Calculated properties

According to HSE, CsIr4Al3Ge (P4/nmm) has a calculated energy band gap of 0.0 eV.

According to r²SCAN, DyPaO4 (I41/amd) has a direction-averaged CLTE at 300 K (full QHA with r2SCAN) of 9.7 ppm/K and a fraction of the positive contribution to thermal expansion canceled by modes with negative Grüneisen parameters at 300 K (r2SCAN) of 0.00 %.

At the r2SCAN+U level, Cu5AuGe5BO18 (P1) shows an E of 73 GPa.

At the r2SCAN+U level, CuMn2AlO6 (C2/c) shows a formation energy per atom of -2.0 eV/atom.

According to PET-MAD, by classical dynamics at 300 K, Lu2Sc4WN8 (Cm) (temperature: 1600) has a linear expansion coefficient α at 300 K from uMLIP molecular dynamics of 11.2 ppm/K.

According to GW (G0W0@r2SCAN), PbLu5Y6O18 (Pm) (start: r²SCAN) has a calculated energy band gap of 2.4 eV.

At the r2SCAN+rVV10 level, Y8C3N (R-3m) shows a crystal density of 4.72 g/cc, an energy relative to competing phases of 12 meV per atom, a crystal binding energy relative to isolated atoms of 5.87 eV/atom and a Fermi-level density of states of 0.49 per eV per atom.

At the r²SCAN level, InZr2N2 (P4/nmm) shows a V/N of 16 Å³ per atom.